## Zr₃AlC₂ MAX phase, Hf_Zr defect (3-fold site), 1 in 24
GGA-PBEsol results
density of states N(E) averaged over approximately EF ± 0.4 eV: 0.305 states/eV per atom

## InB2NSb2 [Cm]
HISS results
remark: doubtful: the average over energy may be far from the value at the Fermi level itself, and can even change the other way
density of states N(E) averaged over approximately EF ± 0.4 eV: 0.044 states/eV per atom

## YTa2N4 [Cmcm], B substituting for N (next to 3 Ta and 2 Y), 1 in 24
GGA-PBEsol results
density of states N(E) averaged over approximately EF ± 0.4 eV: 0.108 states/eV per atom

## Ti₂RhNiSb₂ [R3m, rhombohedral]
HSE06 hybrid DFT results
density of states N(E) averaged over approximately EF ± 0.4 eV: 0.480 states/eV per atom

## Ti₁₀Sn₇ [P3̄1m, trigonal]
r2SCAN meta-GGA results
density of states N(E) averaged over approximately EF ± 0.4 eV: 0.820 states/eV per atom

## Sr₂Ag₄BiSb₃ [P4̄m2, tetragonal]
BEEF-vdW results
density of states N(E) averaged over approximately EF ± 0.4 eV: 0.266 states/eV per atom

## dihafnium silicide [I4/mcm, tetragonal], Cu_Hf defect, 25% Cu
GGA-PBEsol results
density of states N(E) averaged over approximately EF ± 0.4 eV: 0.662 states/eV per atom

## Zr2Si [I4/mcm]
HSE06 hybrid DFT results
density of states N(E) averaged over approximately EF ± 0.4 eV: 0.383 states/eV per atom

## ScTi2InC [P4/mmm]
r2SCAN+SOC results
density of states N(E) averaged over approximately EF ± 0.4 eV: 0.651 states/eV per atom

## AuAg₃ [Pnma, orthorhombic], Hg_Au defect, 1 in 8
rMS-RPBEl results
density of states N(E) averaged over approximately EF ± 0.4 eV: 0.258 states/eV per atom

## Mo₃ReS₄Se₄ [Pmm2, orthorhombic]
rVV10 results
density of states N(E) averaged over approximately EF ± 0.4 eV: 0.250 states/eV per atom

## Ru₂Rh₂Co [Immm, orthorhombic]
r2SCAN meta-GGA results
density of states N(E) averaged over approximately EF ± 0.4 eV: 1.052 states/eV per atom
spin polarization P close to the Fermi level: -6.29 %
maximum local spin moment: 1.604 μ_B